{"formula": "SiO2 on the polar faces of 4H-SiC (model 3)", "case": "Si atom (bonded to 3 O at 1.58 to 1.79 Å and 1 C at 1.94 Å; bonded to the added C; 2.5 Å into the amorphous SiO2 from the interface at the C face (000-1) of 4H-SiC) at interstitial C (charge +2; 1.0 Å into the amorphous SiO2 from the interface at the C face (000-1) of 4H-SiC) in a stack", "xc": "HSE06 ΔSCF", "remark": "atoms' shifts narrowly missed their lab check; one small model of the interface; atoms move off their sites; a lower structure may be missing; the frozen core made Si's shifts 12% too large in test molecules; includes this model's interface dipole", "Si 2p binding energy shift with respect to the average in the interior of defect-free 4H-SiC [eV]": 4.10}
{"formula": "SiH3(NMe2) adsorbed on Ru(0001), with a quarter layer of O in hcp hollows (2×2)", "case": "coverage 0.99 per nm², reacted: split into SiC2H7N (on Ru) and 2 × H (on Ru), 2 Si-H bonds opened", "xc": "vdW-DF2", "remark": "not checked against measurements; other products may be lower", "reactive adsorption energy from the gas (negative if exothermic) [eV]": -1.27}
{"formula": "cyclo[C(CH2CH3)CH2CH2CHCH] adsorbed on Ir(211)", "xc": "rev-vdW-DF2", "remark": "this method missed its lab check", "ΔE_form (ref. CH4(g) and H2(g)) [eV]": 3.64}
{"formula": "a single Mo adatom on Co(0001) with a quarter monolayer of N", "xc": "RPBE", "remark": "the added element's arrangement is assumed", "minimum adatom–N distance at the TS of the lowest-barrier hop [Å]": 1.81, "height above the topmost atom of the clean surface at the saddle point of the lowest-barrier hop [Å]": 0.86, "Bader charge at the saddle point of the lowest-barrier hop [e]": 1.28, "magnitude of the adatom's Hirshfeld spin moment at the transition state of the lowest-barrier hop [μ_B]": 0.03}
{"formula": "polar orthorhombic (Pca21) Hf0.5Zr0.5O2 with Lu on 6.25% of the cation sites and compensating vacancies on 1.56% of the O sites", "case": "(001) film at -2% biaxial strain, one quasi-random Hf15Zr15Lu2O63 cell", "xc": "r2SCAN+rVV10", "remark": "not checked against measurements", "a-axis lattice constant [Å]": 5.150, "b [Å]": 4.950, "lattice constant c [Å]": 5.155}
{"formula": "SiCl4 adsorbed on Si(100)-(2×1), with one OH and one H on each dimer, and every OH on the same side of the row", "case": "coverage 0.85 per nm², intact", "xc": "RPA+rSE@PBEsol//r2SCAN+rVV10", "remark": "not checked against measurements", "adsorbate binding energy Eb (more negative = stronger binding) [eV]": -0.37}
{"formula": "gaseous Co(OAc)⁻", "case": "quartet, rearranged, anion of: (acetato)cobalt", "xc": "r2SCAN-D4//ωB97X-D3(BJ)", "remark": "the doublet is spin-contaminated, so the true gap may differ much", "E_elec(S = 1/2) − E_elec(S = 3/2) [eV]": 0.55}
{"formula": "low-density amorphous InGaZnO4 (5.24 g/cm³)", "case": "O atom (bonded to 1 In, 1 Ga and 1 Zn; 3.91 Å from the defect) at interstitial H (charge +1; as a hydroxyl; nearest metals In at 2.6 Å, Zn at 2.7 Å, Zn at 2.7 Å, Zn at 2.7 Å and Ga at 3.3 Å)", "xc": "r2SCAN", "remark": "such values missed their lab check; a learned potential made the glass", "C_Q(¹⁷O) [MHz]": 3.71, "electric-field-gradient (EFG) asymmetry η": 0.36}
{"formula": "β-Si3N4", "case": "Au_{Si}, charge +1, spin 1, about C1 symmetry, nucleus: N with 2 Si at 1.76 to 1.77 Å and 1 Au at 1.94 Å, with the most spin", "xc": "DD-PBE0 on HSE06 geometries", "remark": "the sign means little, as η is near 1", "e²Qq/h (¹⁴N) [MHz]": -1.91}
{"formula": "gas-phase dissociative electron attachment e⁻ + ZrF3(NMe2) → ZrF2(NMe2) + F⁻", "xc": "r2SCAN-D4//ωB97X-D3(BJ)", "remark": "not checked against measurements", "reaction threshold energy from thermochemistry at 0 K [eV]": 3.32}
{"formula": "amorphous InGaZnO_x (In/Ga/Zn molar ratio 2/1/1)", "case": "In atom (bonded to 5 O; 3.32 Å from the defect) at an O vacancy (charge +2; the missing O was bonded to 1 In and 2 Ga; nearest metals In at 2.1 Å, Ga at 2.6 Å, Ga at 2.7 Å, Zn at 3.2 Å and In at 3.3 Å)", "xc": "r2SCAN", "remark": "not checked against measurements; a learned potential made the glass; without the cell's charged background, about 0.2 eV higher per unit of positive charge; with the core hole its sign may differ", "initial-state In 1s core-level shift (CLS) from the mean In binding energy in the defect-free film [eV]": 0.06, "In 1s binding energy shift in the initial-state approximation, relative to the same atom without the defect [eV]": -0.11}
{"formula": "P on the Ni site at the Σ3 (111)[1-10] symmetric tilt grain boundary of CsCl-type NiAl", "case": "1.76 solute atoms per nm²", "xc": "PBEsol", "remark": "not checked against measurements", "E_seg at the most stable site vs. the same site type in bulk NiAl (negative if bound) [eV]": -1.34}
{"formula": "monoclinic Ga2O3", "case": "Ti_{Ga}-C_{O} associate, charge -1, at a 4-fold site of O and a 6-fold site of Ga, C1 symmetry", "xc": "r2SCAN", "defect bond length d_C-Ga (shortest) [Å]": 1.874, "total spin magnetic moment [μ_B]": 0}
{"formula": "HI adsorbate on a fluorinated m-HfO2(-111) slab, 18.3 F atoms/nm²", "case": "coverage 0.76 per nm², intact", "xc": "r2SCAN+rVV10", "remark": "the surface is metastable, as it has a lower form; a bond of the surface opens", "slab deformation energy [eV]": 0.18, "energy cost of distorting the adsorbate from its free geometry to its adsorbed geometry [eV]": 0.00, "interaction energy between the deformed adsorbate and the deformed surface [eV]": -0.57, "E_ads,nl (nonlocal dispersion part of the adsorption energy) [eV]": -0.22, "change in zero-point energy upon adsorption [eV]": 0.04, "largest harmonic wavenumber of the adsorbed species [cm⁻¹]": 2291}
{"formula": "C_i in the asymmetric Σ23 (40.5°) (5 -14 3)/(-5 -13 6) GB, bcc Mo", "case": "site ranked 78 of 82 from the most stable by a learned potential, 0.66 solute atoms per nm²", "xc": "r2SCAN + Landauer transport", "remark": "this method missed its lab check on pure metals' clean boundaries", "additional specific resistance due to the solute [fΩ m²]": 0.096, "specific resistance (resistance × area) [fΩ m²]": 1.02, "mean electron reflection probability for incidence from the (5 -14 3) grain [%]": 55.8, "mean electron reflection probability for incidence from the (-5 -13 6) grain [%]": 55.2, "Landauer conductance per unit cross-sectional area [×10¹⁵ S/m²]": 0.5420}
{"formula": "YRu2Ge2", "sg": "I4/mmm", "case": "r2SCAN structure", "xc": "HSE06 + Boltzmann transport with a constant relaxation time", "remark": "the same calculation in r2SCAN missed its lab check on Hall coefficients for a constant mean free path", "ordinary Hall effect (OHE) coefficient in a weak a-axis magnetic field at 295 K (negative for electrons) [×10⁻¹⁰ m³/C]": 3.26, "ordinary Hall coefficient R0 in the low-field limit (T = 295 K, H ∥ c, negative for electrons) [×10⁻¹⁰ m³/C]": -1.11, "ordinary RH at 295 K (low-field limit, directional average, negative if electron-like) [×10⁻¹⁰ m³/C]": 1.81}
{"formula": "an adlayer of CH3 on Si-terminated ZrSi2(021) (axes c < a < b)", "case": "0.92 nm² cell", "xc": "r2SCAN+rVV10//rev-vdW-DF2", "remark": "not checked against measurements; the surface itself rearranges", "E_ads per adsorbate at 8.7 nm⁻² (average, negative = bound) [eV]": -2.09}
{"formula": "gaseous SiMe(OEt)3⁺", "case": "doublet, cation of: triethoxy(methyl)silane", "xc": "ωB97X-D3(BJ)", "Si–C interatomic distance (central atom to ligand) [Å]": 1.821, "shortest centre–ligand Si–O bond distance [Å]": 1.606, "maximum Si–O distance (central atom to ligand) [Å]": 1.794, "smallest C–Si–O valence angle [deg]": 106, "∠(C–Si–O)_max [deg]": 119, "smallest O–Si–O bond angle [deg]": 97}
{"formula": "gaseous IrCp(NCMe)", "case": "name: (acetonitrile)(cyclopentadienyl)iridium", "xc": "ωB97M-V//ωB97X-D3(BJ)", "remark": "the singlet is spin-contaminated, so the true gap is probably about twice this", "ΔE_elec(singlet − triplet) [eV]": 0.23}
{"formula": "layered hexagonal (held flat) AlN with Hf on 18.8% of the cation sites and compensating vacancies on 6.25% of the cation sites", "case": "stress-free, one quasi-random Al36Hf9N48 cell", "xc": "r2SCAN", "remark": "not checked against measurements", "a-axis lattice constant [Å]": 3.381, "lattice constant c [Å]": 4.285}
{"formula": "the reaction WOCl4* + H* → WOCl3* + HCl* on Si-terminated tetragonal WSi2(112)", "xc": "harmonic transition-state theory on r2SCAN+rVV10//rev-vdW-DF2", "remark": "the same calculation in rev-vdW-DF2 missed its lab check on barriers; the saddle is only one stage's, and another may be higher; a lower path, on which other bonds change too, may exist; the barrier may be far too high, as the path may not begin at the reactant's lowest pose; DFT didn't follow the whole path", "lg(kf/s⁻¹) at 200 °C, site-normalised, unit coverages": -9.4, "lg(kf/s⁻¹) at 300 °C, site-normalised, unit coverages": -5.5, "lg(kf/s⁻¹) at 400 °C, site-normalised, unit coverages": -2.7}
{"formula": "third intermediate in the aqueous cleavage of the Ge-O bond of Ge(OH)F2-OGe(OH)3 (a cluster model of GeO2) by HCl", "case": "3 further explicit waters, etchant at 1 mol/L, its parts already together, associative path; at this point: adduct", "xc": "B3LYP-D4/C-PCM", "Ge–O(leaving group) distance [Å]": 2.042, "Ge–Cl bond distance (new bond) [Å]": 2.261, "∠(new bond, bond to LG) [deg]": 91}
{"formula": "trigonal Ni2Al3", "sg": "P-3m1, #164", "case": "Ni_{i}", "xc": "RPBE + transition-state theory with r2SCAN vibrations", "remark": "the same calculation in r2SCAN missed its lab check on diffusion in compounds", "log10 D_defect (cm²/s) at 300 °C, in-plane (⊥ c)": -21.1}
{"formula": "surface reaction CH2CHCHCH_ads → CH2CHCHC_ads + H_ads on single-crystal Rh(111)", "xc": "rev-vdW-DF2", "remark": "this method missed its lab check", "transition-state energy relative to the adsorbed reactant [eV]": 0.39}
{"formula": "gaseous Ni(OMe)2⁻", "case": "doublet, anion of: dimethoxonickel", "xc": "ωB97X-D3(BJ)", "zero-point vibrational energy (ZPVE) [eV]": 2.192}
{"formula": "Ce-doped monoclinic HfO2 (P21/c) with 3.12% of cation sites substituted", "case": "stress-free, one quasi-random Hf31CeO64 cell", "xc": "r2SCAN+rVV10", "remark": "not checked against measurements", "average high-frequency dielectric constant ε∞": 4.65}
{"formula": "N on O's site in amorphous In-Zn oxide (In:Zn = 1:2)", "case": "at an O site originally bonded to Zn at 1.96 Å, In at 2.22 Å, In at 2.23 Å, In at 2.26 Å", "xc": "HSE06", "remark": "a learned potential made the glass; not checked against measurements, and a related check on crystals missed; a single hole may be bound too weakly; one site in one model", "defect correlation energy U_eff [eV]": -0.03}
{"formula": "gas-phase dissociation MeNHNH2 → CH3NHNH + H", "case": "parent molecule: methylhydrazine", "xc": "ωB97M-V//ωB97X-D3(BJ)", "remark": "not checked against measurements", "0 K bond dissociation energy [eV]": 3.38}
{"formula": "Al(acac)(CH3)2 adsorbed on Al/Ir-terminated IrAl(110)", "case": "acac: acetylacetonate", "xc": "r2SCAN+rVV10//rev-vdW-DF2", "remark": "the same calculation in rev-vdW-DF2 missed its lab check; a bond is so stretched that an adsorbate may be little more than its pieces", "adsorption energy ΔE_ads (exothermic negative) [eV]": -2.34, "formation energy w.r.t. Al(s) + CH4(g) + H2O(g) + H2(g) [eV]": 3.03}
{"formula": "Bi-doped Ge (Fd-3m, 8.1×10²⁰ cm⁻³, 1.85 at.% substitutional Bi)", "case": "periodic array of neutral dopants, at the undoped r2SCAN lattice", "xc": "r2SCAN", "remark": "rough, as the carriers share unlike valleys", "mean linear strain ε_lin if the fixed-cell constraint were released [%]": 0.614, "doping-induced linear strain coefficient β (ε = βN) [Å3]": 7.58}
{"formula": "atomic I adlayer on Si-terminated Mo3Si(110)", "case": "1.35 nm² cell", "xc": "rev-vdW-DF2", "remark": "not checked against measurements", "average formation energy per adsorbed species at 0.7 per square nanometre, relative to I2 in the gas phase [eV]": -1.44, "average formation energy per adsorbed species at 1.5 per square nanometre, relative to I2 in the gas phase [eV]": -1.46, "average formation energy per adsorbed species at 4.4 per square nanometre, relative to I2 in the gas phase [eV]": -1.50, "average formation energy per adsorbed species at 5.2 per square nanometre, relative to I2 in the gas phase [eV]": -1.51, "average formation energy per adsorbed species at 5.9 per square nanometre, relative to I2 in the gas phase [eV]": -1.52, "average formation energy per adsorbed species at 6.7 per square nanometre, relative to I2 in the gas phase [eV]": -1.37}
{"formula": "antipolar orthorhombic (Pbca) HfO2 with In on 18.8% of the cation sites and compensating vacancies on 4.69% of the O sites", "case": "stress-free, one quasi-random Hf26In6O61 cell", "xc": "r2SCAN+rVV10", "unit-cell volume per cation site [Å3]": 33.32}